Calculated properties

The reaction Hf(NMe2)4 → HfC8H24N4(H)* (in which the surface's O-H bond parts, with what it took from the surface in brackets; Hf(NMe2)4 = tetrakis(dimethylamido)hafnium) at a full inhibitor layer of butyltrihydroxysilane (bound by Si(nBu)(OH)3 + OH* → SiC4H11O3* + H2O; 4.2 per nm²), less one molecule per cell, on a-HfO2 slab with 6.7 surface OH per nm² (in-plane cell area 1.19 nm²) was studied in r2SCAN+rVV10 (remark: not checked against measurements; one patch of a glass that a learned potential made; the reference layer relaxed to a lower form), where its reaction energy (from the separated reactants to the adsorbed products) equals -1.70 eV.

Within optB88-vdW//r2SCAN+rVV10, the reaction MoF6 → MoF5* + F* on TiN(111) with NH adsorbed at full coverage in the would-be N positions of the next layer (in-plane cell area 0.93 nm²) (remark: not checked against measurements) is found to have a reaction energy (from the separated reactants to the adsorbed products, with the surface annealed) of -1.32 eV.